crystal, method, remark, "sample-to-sample standard deviation of the ε(+2/0) charge transition level, each charge state at its most stable site [eV]"
"oxygen vacancy, amorphous InGaZnO4, 270 K/ps cooling", hybrid DFT (HSE06), a learned potential made the glass; not checked against measurements; the RPA puts such levels lower in energy, 0.21